Calculated properties

[MACE-MPA-0+D3(BJ) (machine-learned potential)] trigonal Mg2HgZn3S6 (P3m1): formation energy = -0.95 eV per atom
[PBEsol] orthorhombic Ti2TaVSi4 (Pmmm), +2.4% uniaxial strain along [100]: lattice constant a = 3.566 Å, lattice constant b = 4.305 Å, unit-cell parameter c = 7.389 Å, crystal density = 6.439 g/cc, mean nearest-neighbour (NN) spacing = 2.548 Å, smallest first-neighbour distance of tantalum = 2.623 Å
[PET-OMAD-S (machine-learned potential)] tetragonal In3As2Sb (I-4m2): average volume per atom = 30.3 Å3/atom
[PBE] trigonal Al4PAs2Sb (P3m1): compression modulus = 64 GPa
[SevenNet-l3i5 (machine-learned potential)] monoclinic SnGeSi2O8 (P2/m), +1.5% biaxial strain in the (001) plane: average volume per atom = 9.6 Å3/atom
[PBE] monoclinic W3Ag (P2/m): formation energy = 0.52 eV per atom
[LDA] CdSn3O4, sheet (remark: doubtful): VBM depth below vacuum = 4.50 eV
[PET-OMAD-S (machine-learned potential)] GeBi2Te4, sheet, -1% uniaxial strain in its plane, at right angles to a shortest lattice vector: E_strained − E_unstrained = 0.394 meV per atom, uniaxial stress as force per unit width (positive for tension) = -0.542 N/m
[SevenNet-l3i5 (machine-learned potential)] Na2OsSe4 (P-62m): compression modulus = 29 GPa
[PBEsol] cubic CuGa4 (Im-3m): formation energy = 0.06 eV per atom
[optB88-vdW] CdI2-type SnSe2: arithmetic mean of the Voigt and Reuss shear moduli = 17.04 GPa, Hill Young's modulus E_H = 43.34 GPa, stiffness matrix element C11 = 93.78 GPa, stiffness matrix element C12 = 26.04 GPa, stiffness matrix element C13 = 17.68 GPa
[PBE] cubic RuNi2Ge (Fm-3m): DOS near E_F (about ±0.2 eV) = 1.327 states/eV per atom, mean Fermi velocity ⟨v_F⟩ = 1.690 10⁵ m/s
[MACE-MPA-0 (machine-learned potential)] tetragonal TaWGe2 (P4/mmm): softest optical mode frequency at q = 0 (negative if unstable) = -134.9 cm-1
[MACE-MPA-0 (machine-learned potential)] trigonal CaNbAsO6 (P312): compression modulus = 103 GPa
[r²SCAN+rVV10] tetragonal GeZr4O10 (I4/mmm), at 8 GPa: average volume per atom = 10.3 Å3/atom
[PBE] SrTiO3 (R3m), +1.5% biaxial strain in the (11-20) plane (remark: doubtful: the cells may differ in a second way, such as a distortion that only some of them made, so their differences needn't come from the stated change): mean nearest-neighbour (NN) spacing = 2.043 Å, smallest first-neighbour distance of oxygen = 1.874 Å, longest O bond length in the first coordination shell = 2.144 Å, lattice strain perpendicular to the (11-20) planes = -0.773 %
[SevenNet-l3i5 (machine-learned potential)] monoclinic RuRh3Co2 (C2/m): compression modulus = 208 GPa
[GLLB-SC] tetragonal GaTiTaO6 (P4_2nm), at 7.5 GPa: electron effective mass = 1.20 m_0
[PBE] rhombohedral Li2TaNbO6 (R-3): m_h* (harmonic average over directions) = 1.747 m_0
[PBE+U] monoclinic NaMnNiF6 (C2/c): formation energy = -2.66 eV per atom
[AM05] RbSbF6 (R-3), -1.2% biaxial strain in the (10-10) plane: electron effective mass = 1.02 m_0
[MACE-MPA-0 (machine-learned potential)] W2MoO9 (Cmmm), +3% biaxial strain in the (001) plane: average volume per atom = 16.5 Å3/atom
[PBE+U] monoclinic Mn2Cu3NiO6 (C2/m): average volume per atom = 11.6 Å3/atom
[PBE0] ScBiMn2O6 (R3), +3.6% uniaxial strain along [0001], other dimensions held: net magnetic moment μ = 0.80 μB per atom